First-principles data

Cl at the Cu(111)/Ta2N(0001) coincidence interface (trigonal Ta2N, Ta-terminated), one solute per 0.72 nm² of interface, lattice-matched at 13:9 surface cells with a 13.9° twist, mismatch strain of -1.2% and -1.2% taken up by Ta2N | RPBE (remark: the same calculation in r2SCAN missed its lab check; an idealized interface, with no sites tried inside the Ta2N; the conductor would break within itself first) | Rice-Wang change in work of separation per solute atom, solute on the Ta2N fracture surface (negative if embrittling) -4.35 eV
N in the asymmetric (10 -6 -4 1)/(8 -6 -2 -9) boundary of a 70°-misoriented hcp Ru bicrystal, lowest-energy decoration found, 3.97 solute atoms per nm² | RPBE (remark: not checked against measurements; the solute changed the boundary's structure; a lower structure may exist) | segregation energy from its most stable site in bulk Ru, mean per solute atom (negative if bound) -1.85 eV
amorphous InGaZnO4 with a low mass density of 5.24 g cm⁻³, O atom (bonded to 1 In, 1 Ga and 2 Zn at 1.87 to 2.38 Å), pristine, quenched model 7 | r2SCAN with semicore states (remark: such values missed their lab check; a learned potential made the glass) | NQCC C_Q for ¹⁷O -2.23 MHz
abstraction AlH(CH3)2(g) + OH(g) → AlH(CH2)(CH3)(g) + H2O(g) | transition-state theory with Eckart tunneling on ωB97M-V//ωB97X-D3(BJ) (remark: in ωB97M-V at 300 °C it's limited by collisions, so only an upper bound; overstated, as the saddle lies below the reactants; the pair may be trapped as a complex) | log10 P_rxn (per collision, T = 100 °C, high-pressure limit) 0.0 | log10 P_rxn (per collision, T = 200 °C, high-pressure limit) 0.0 | log10 P_rxn (per collision, T = 300 °C, high-pressure limit) 0.0 | log10 P_rxn (per collision, T = 400 °C, high-pressure limit) 0.0
Sb in place of one Al atom 5.5 Å below the Al-terminated γ-TiAl(110) surface, indices of the four-atom cell | rev-vdW-DF2 | vertical position of Sb above the clean surface's outermost atoms -5.50 Å | Sb displacement from the ideal lattice site 0.04 Å | r(Sb–nearest Al) 2.85 Å | r(Sb–nearest Ti) 2.87 Å | q_Bader(Sb) -1.56 e | max. host atom displacement 0.13 Å
molybdenum phosphide (MoP) (space group P-6m2), freestanding [0001]-oriented nanowire, 0.96 nm in diameter,, 16 atoms per unit cell, composition Mo8P8 | PBEsol on rescaled r2SCAN geometries (remark: this method missed its lab check on elements' work functions) | work function 4.49 eV
gas-phase reaction Cu(nacnac)(C2H4) → Cu(nacnac) + C2H4, nacnac: N,N'-dimethyl-2,4-pentanediiminato | ωB97M(2)//PBE0-D3(BJ) (remark: this method missed its lab check) | bond dissociation enthalpy at 298 K 145.9 kJ/mol
perovskite cell of 8 SrTiO3 units with 4 of its strontium atoms replaced by calcium, one quasi-random cell, (001) film clamped to the lattice of SrRuO3, space group Pm, pseudocubic axes a ≤ b | DFT-PBEsol (remark: not checked against measurements; for one orientation of the dopants) | lattice constant a 3.900 Å | length of lattice vector b 3.900 Å | length of lattice vector c 3.816 Å | Vf.u. 58.04 Å³
Al0.67Sc0.33N (wurtzite), Zn content 4.17% and Hf content 4.17% of cation sites, zero stress, one Al28Sc16Hf2Zn2N48 special quasirandom structure (SQS) | r2SCAN+rVV10 | mean Al charge state from Bader partitioning, positive for electron loss 2.49 e | mean Sc charge state from Bader partitioning, positive for electron loss 1.88 e | mean Hf charge state from Bader partitioning, positive for electron loss 2.32 e | mean Zn charge state from Bader partitioning, positive for electron loss 1.07 e | mean N charge state from Bader partitioning, positive for electron loss -2.22 e
hydroxyl-covered monoclinic HfO2(-111) with OH densities of 2.3 nm⁻² (terminal) and 2.3 nm⁻² (bridging), Br atom (in Br2HHfO; bonded to Hf, and to Hf of the surface; one of 2 alike) of the adsorbed product of the step O-HfBr3* + H2O → O-HfBr2(OH)* + HBr (earlier: HfBr4 binds at O-H and loses Br as HBr), surface coverage 0.76 nm⁻² | r2SCAN ΔSCF on r2SCAN+rVV10 geometries (remark: not checked against measurements; the product may have lower forms) | chemical shift ΔEb of the bromine 3d5/2 binding energy relative to bromine bonded to hafnium in HfBr4 vapour -2.26 eV | Br 3d5/2 BE shift, initial-state part (reference: Br bonded to Hf in gas-phase HfBr4) -1.21 eV | final-state effect on the Br 3d5/2 core-electron binding energy shift from Br bonded to Hf in gaseous HfBr4 -1.05 eV
the aqueous equilibrium [Hf(OH)2(H2O)6]²⁺ + NH3 ⇌ [Hf(NH3)(OH)2(H2O)5]²⁺ + H2O | ωB97M-V/SMD//B3LYP-D4 with no outer waters (remark: not checked against measurements, and ωB97M-V/SMD's mean absolute error on binding constants is 8.1 log units) | log_10 K (25 °C) 2.8 | ΔrG⦵(25 °C) -16.1 kJ/mol
molybdenum (Mo) (space group Im-3m), Co solute atom at the (110) surface, Co embedded in the topmost layer midway between steps, replacing one Mo, Co–Co spacing 8.1 Å parallel to the steps, which run along [1-11] between 11.5 Å terraces on non-reconstructed vicinal (5 4 -1) | DFT-PBEsol | vertical distance above the unrelaxed terrace plane -0.32 Å | d_min(Co-Mo) 2.47 Å